triply Ge-backbonded Ge dangling-bond defect with additional O close to where GeO₂ meets the (001) face of germanium, 1.4 Å into the Ge from interface 2 by HISS (remark: one site in one model; the site was built around H, so may be tight; a lower structure may be missing; the passivant also bonds to other atoms; not checked against measurements) → binding energy (positive if bound) relative to a free O atom (charge -1 before and after) 4.61 eV, binding energy (positive if bound) relative to a free O atom (Fermi level at the VBM of Ge) 4.25 eV, binding energy (positive if bound) relative to a free O atom (Fermi level at mid-gap of Ge) 4.61 eV, binding energy (positive if bound) relative to a free O atom (Fermi level at the CBM of Ge) 4.61 eV
an N vacancy with added O near the interface of Si3N4 on the polar faces of Al0.25Ga0.75N, 1.4 Å into the amorphous Si3N4 from interface 2, the N face, (000-1), of Al0.25Ga0.75N against Si3N4 by HISS (remark: one site in one model; not checked against measurements) → binding energy (positive if bound) relative to a free O atom (charge +1 before and after) 7.79 eV, binding energy (positive if bound) relative to a free O atom (charge 0 before and after) 7.46 eV, binding energy (positive if bound) relative to a free O atom (charge -1 before and after) 7.34 eV, binding energy (positive if bound) relative to a free O atom (Fermi level at the VBM of Al0.25Ga0.75N) 7.79 eV, binding energy (positive if bound) relative to a free O atom (Fermi level at mid-gap of Al0.25Ga0.75N) 7.79 eV, binding energy (positive if bound) relative to a free O atom (Fermi level at the CBM of Al0.25Ga0.75N) 7.34 eV